Calculated properties

At the hybrid DFT (HSE06) level, ordered Mg0.375Zn0.5Cd0.125S0.25Se0.25Te0.5 in P1, no. 1 shows a mixing energy relative to Zn2Cd2SSeTe2 and Mg2Zn2SSeTe2 in the P-4 structure of -0.212 meV atom⁻¹.